DFT results

Compound & Space group & Theory & Result \\
\hline
Cs$_{2}$LiWF$_{6}$ & Pmmn & r2SCAN+U & site moments (W) 1.48 μB \\
NbPd$_{5}$As & P4/mmm & r2SCAN & site moments (Nb) 0.33 μB \\
Ti$_{2}$MnCoIr$_{2}$Ga$_{2}$ & P$\bar{4}$m2 & r2SCAN & site moments (Ti) -0.14 μB; site moments (Mn) 3.58 μB; site moments (Co) -1.64 μB \\
MoF5 & C2/c & r2SCAN+U+rVV10 & site moments (Mo) 0.51 μB \\
Fe2C & P-31m & r2SCAN & site moments (Fe) 1.99 μB \\
K2Zn3RuF12 & R-3m & r2SCAN & site moments (Ru) 1.19 μB \\
BaWF$_{7}$ & P2$_{1}$/m & r2SCAN+U & site moments (W) 0.46 μB \\
CuUCl$_{6}$ & C2/m & r2SCAN+U+rVV10 & site moments (Cu) -0.04 μB; site moments (U) 1.12 μB \\
Ca2ScWO6 & P21/c & r2SCAN+U & site moments (W) 0.43 μB \\
RaAc$_{2}$Mn$_{2}$O$_{7}$ & I4/mmm & r2SCAN+U & site moments (Mn) 3.56 μB \\
Mn$_{6}$FePt & P4/mmm & r2SCAN & site moments (Fe) 2.67 μB; site moments (Pt) 0.13 μB \\
WMn$_{2}$B$_{4}$ & Immm & r2SCAN & site moments (W) -0.06 μB; site moments (Mn) 2.16 μB \\
Mn3Ir & Pmmn & r2SCAN & site moments (Ir) 0.20 μB \\
K$_{2}$NaHgF$_{6}$ & P2$_{1}$/c & r2SCAN & site moments (Hg) 0.34 μB \\
Ba2CeNbO6 & I4/m & r2SCAN+U & site moments (Ce) 0.93 μB \\
Sc$_{6}$InSn & P4/mmm & r2SCAN & site moments (In) -0.06 μB; site moments (Sn) -0.07 μB \\